First-principles data

Task: estimate the r2SCAN result for ScYLi$_2$Se$_4$ in P2/m, #10.
Answer: d$_{NN}$(Sc–Se) 2.73 angstrom, d$_{NN}$(Li–Se) 2.76 angstrom and d$_{NN}$(Y–Se) 2.83 angstrom

Q: What does r2SCAN shifted to the HSE06 gap give for Sn$_2$ZnCdCs$_4$ in C2/m, #12?
A: The long-wavelength refractive index is 3.07, the high-frequency relative permittivity is 9.45, the refractive index n (λ = 589 nm) is 3.38, the optical birefringence (λ → ∞) is 0.648, the birefringence at 589 nm is 1.017 and the optical absorption edge at 1 μm⁻¹ (direct transitions only) is 0.94 eV.

Q: What does r2SCAN give for Pd$_2$MoGe$_3$ in Pmc2$_1$, #26?
A: The 4d orbital population per Mo atom (occupied states) is 5.5, the occupied Mo 4d band centre relative to E$_F$ is -2.64 eV, the 4d orbital population per Pd atom (occupied states) is 9.2, the occupied Pd 4d band centre relative to E$_F$ is -3.86 eV, the 4s orbital population per Ge atom (occupied states) is 1.4 and the occupied Ge 4s band centre relative to E$_F$ is -9.11 eV.

Task: estimate the r2SCAN result for Ba2Ag4In3Ga in P-4m2.
Answer: d$_{NN}$(Ag–Ga) 2.79 angstrom, d$_{NN}$(Ag–In) 2.79 angstrom and d$_{NN}$(Ba–In) 3.68 angstrom